When Cd1 O3 Zn2 [Imm2] (+3% biaxial strain in the (001) plane) is calculated with PET-MAD-S 1.6 (machine-learned potential), the energy relative to the unstrained cell is 4.059 meV/atom and the mean in-plane stress, positive in tension is 1.540 GPa.

When ordered Ga$_{0.5}$Al$_{0.5}$P [P-4m2] (+0.5% biaxial strain in the (001) plane) is calculated with MACE-MPA-0 (machine-learned potential), the energy relative to the unstrained cell is 0.375 meV/atom and the mean in-plane stress, positive in tension is 0.577 GPa.

When C1 Ca2 O6 Si1 [R32] (-1.2% biaxial strain in the (0001) plane) is calculated with SevenNet-l3i5 (machine-learned potential), the energy relative to the unstrained cell is 1.852 meV/atom and the mean in-plane stress, positive in tension is -1.837 GPa.

When Ge9Si [R3m] (-3.6% biaxial strain in the (0001) plane, other dimensions held) is calculated with PET-OMAD-S (machine-learned potential), the energy relative to the unstrained cell is 33.30 meV/atom and the mean in-plane stress, positive in tension is -7.141 GPa.

We ran PET-MAD-S 1.6 (machine-learned potential) on Hf3 Nb1 O8 [P-4m2] (-1.6% biaxial strain in the (110) plane) and found that its energy relative to the unstrained cell is 8.462 meV/atom and its mean in-plane stress, positive in tension is -7.968 GPa.

When PbBr$_{2}$ (lead(II) bromide) [Pnma] (+2% uniaxial strain along [100]) is calculated with rev-vdW-DF2, the energy relative to the unstrained cell is 0.878 meV/atom and the uniaxial stress, positive in tension is 0.410 GPa.

When ordered Sn$_{0.25}$Ge$_{0.25}$Si$_{0.5}$O$_{2}$ [Pm] (-2.25% biaxial strain in the (100) plane, other dimensions held) is calculated with DFT-r2SCAN, the energy relative to the unstrained cell is 20.93 meV/atom and the mean in-plane stress, positive in tension is -16.21 GPa.

When C1 Eu1 Se1 Zn2 [P3m1] (-3% biaxial strain in the (0001) plane, other dimensions held) is calculated with MACE-MPA-0 (machine-learned potential), the energy relative to the unstrained cell is 19.07 meV/atom and the mean in-plane stress, positive in tension is -6.173 GPa.

When hexagonal diamond silicon [P6$_{3}$/mmc] (+1.2% biaxial strain in the (0001) plane) is calculated with DFT (LDA), the energy relative to the unstrained cell is 4.019 meV/atom and the mean in-plane stress, positive in tension is 2.675 GPa.

When ordered Cd$_{0.5}$Zn$_{0.5}$Se$_{0.5}$Te$_{0.5}$ [R3m] (-2.4% biaxial strain in the (10-10) plane) is calculated with DFT-r2SCAN, the energy relative to the unstrained cell is 8.596 meV/atom and the mean in-plane stress, positive in tension is -1.993 GPa.

When N6 Nb1 Ta5 [Cm] (+2% uniaxial strain along [100]) is calculated with PET-MAD-S 1.6 (machine-learned potential), the energy relative to the unstrained cell is 5.430 meV/atom and the uniaxial stress, positive in tension is 7.646 GPa.

We ran DFT-PBE on Ga4AlAs3Sb2 [Cm] (+0.8% biaxial strain in the (001) plane) and found that its energy relative to the unstrained cell is 0.931 meV/atom and its mean in-plane stress, positive in tension is 0.821 GPa.

We ran PET-OMat-S+D3(BJ) (machine-learned potential) on ordered In$_{0.75}$Ga$_{0.25}$Se$_{0.75}$S$_{0.25}$ [P3m1] (+1.5% biaxial strain in the (0001) plane) and found that its energy relative to the unstrained cell is 3.473 meV/atom and its mean in-plane stress, positive in tension is 1.258 GPa.

When Co1 Fe3 [Cmmm] (+1.6% uniaxial strain along [100]) is calculated with MACE-MPA-0 (machine-learned potential), the energy relative to the unstrained cell is 1.502 meV/atom and the uniaxial stress, positive in tension is 2.523 GPa.

When Pb1 S3 Si1 [R3c] (+2% uniaxial strain along [0001]) is calculated with WC, the energy relative to the unstrained cell is 0.310 meV/atom and the uniaxial stress, positive in tension is 0.235 GPa.

We ran MACE-MPA-0 (machine-learned potential) on ordered Mg$_{0.5}$Zn$_{0.5}$O [P3m1] (+1.5% shear strain between [1-100] and [11-20]) and found that its energy relative to the unstrained cell is 0.378 meV/atom and its shear stress is 0.658 GPa.

When wurtzite GaP [P63mc] (-0.75% biaxial strain in the (0001) plane) is calculated with GFN1-xTB (tight binding), the energy relative to the unstrained cell is 1.283 meV/atom and the mean in-plane stress, positive in tension is -1.230 GPa.

We ran DFT-PBE on Bi1 Mn1 Sn1 [Fmmm] (-2.25% biaxial strain in the (010) plane, other dimensions held) (remark: doubtful) and found that its energy relative to the unstrained cell is 10.67 meV/atom.

When A15 Mo3Si [Pm-3n] (-1% biaxial strain in the (110) plane) is calculated with DFT-PBE, the energy relative to the unstrained cell is 4.235 meV/atom and the mean in-plane stress, positive in tension is -4.563 GPa.

We ran DFT-PBEsol on ordered In$_{0.5}$Ga$_{0.5}$Se [I222] (+2.4% biaxial strain in the (001) plane) and found that its energy relative to the unstrained cell is 5.624 meV/atom and its mean in-plane stress, positive in tension is 1.598 GPa.

We ran DFT (LDA) on chalcopyrite AgInSe2 [I-42d] (-1% biaxial strain in the (001) plane) and found that its energy relative to the unstrained cell is 0.767 meV/atom and its mean in-plane stress, positive in tension is -0.468 GPa.

When O5 Ti1 W1 [Pmn2$_{1}$] (+1% biaxial strain in the (001) plane, other dimensions held) is calculated with MACE-MPA-0 (machine-learned potential), the energy relative to the unstrained cell is 2.875 meV/atom and the mean in-plane stress, positive in tension is 3.211 GPa.

We ran PET-OMat-S (machine-learned potential) on HfTiVN3 [P3m1] (-1.6% biaxial strain in the (10-10) plane) and found that its energy relative to the unstrained cell is 7.437 meV/atom and its mean in-plane stress, positive in tension is -7.545 GPa.

We ran DFT-PBEsol on Ge1 Si11 [Pmm2] (+2% uniaxial strain along [010]) and found that its energy relative to the unstrained cell is 3.916 meV/atom and its uniaxial stress, positive in tension is 3.021 GPa.

We ran MACE-MPA-0 (machine-learned potential) on cubic zinc(II) selenide (+2% uniaxial strain along [111], other dimensions held) and found that its energy relative to the unstrained cell is 3.103 meV/atom and its uniaxial stress, positive in tension is 2.062 GPa.

We ran DFT-r2SCAN on La4ZrSi2O12 [R-3] (-0.8% biaxial strain in the (0001) plane) and found that its energy relative to the unstrained cell is 1.884 meV/atom and its mean in-plane stress, positive in tension is -2.940 GPa.

When CdI2-type hafnium diselenide (+3% biaxial strain in the (0001) plane, other dimensions held) is calculated with MACE-MPA-0+D3(BJ) (machine-learned potential), the energy relative to the unstrained cell is 16.09 meV/atom and the mean in-plane stress, positive in tension is 3.381 GPa.

When wurtzite aluminum antimonide (+1.5% shear strain between [11-20] and [0001]) is calculated with DFT (LDA), the energy relative to the unstrained cell is 0.504 meV/atom and the shear stress is 0.380 GPa.

When 4H-SiC [P63mc] (+2.4% uniaxial strain along [1-100], other dimensions held) is calculated with MACE-MPA-0 (machine-learned potential), the energy relative to the unstrained cell is 8.555 meV/atom and the uniaxial stress, positive in tension is 10.73 GPa.

We ran PET-OMat-S (machine-learned potential) on L10 FeNi [P4/mmm] (+1% biaxial strain in the (001) plane) and found that its energy relative to the unstrained cell is 1.410 meV/atom and its mean in-plane stress, positive in tension is 1.972 GPa.

We ran DFT (LDA) on F4 La1 Rb1 [R-3m] (+1.6% biaxial strain in the (0001) plane, other dimensions held) and found that its energy relative to the unstrained cell is 3.114 meV/atom and its mean in-plane stress, positive in tension is 2.288 GPa.

We ran DFT-PBEsol on rutile titania (-1.5% biaxial strain in the (001) plane) and found that its energy relative to the unstrained cell is 6.053 meV/atom and its mean in-plane stress, positive in tension is -5.829 GPa.